{"formula": "adsorbate-free In₂O₃(111) in the bixbyite structure", "case": "surface In atom (bonded to 6 O; 1.1 Å below the surface's top heavy atom; one of 3 alike)", "xc": "HSE06 ΔSCF on r2SCAN+rVV10 geometries", "remark": "its calibration, in a metal, may not carry over", "In 3d5/2 XPS binding energy on the vacuum scale with single-line experimental calibration [eV]": 449.18}
{"formula": "a-Ta₂O₅ (4.7 OH/nm²)", "case": "reaction MoF6 → MoF5* + F* (with one of the surface's O pulled off it and onto the Mo in the product's settled form), 1.27 nm² cell, gas at 10 Pa", "xc": "transition-state theory on optB88-vdW//r2SCAN+rVV10", "remark": "r2SCAN+rVV10 missed its lab check on sticking probabilities; includes a surface proton's move; one patch of a glass that a learned potential made; the product can fall back, so it assumes a further step that takes 1 s; the slab has a lower form; with estimated vibrations", "log10(r_net / s⁻¹) per site at 150 °C, competing reactions neglected": 3.4, "log10(r_net / s⁻¹) per site at 250 °C, competing reactions neglected": 2.3, "log10(r_net / s⁻¹) per site at 350 °C, competing reactions neglected": -0.2, "log10(r_net / s⁻¹) per site at 450 °C, competing reactions neglected": -2.1}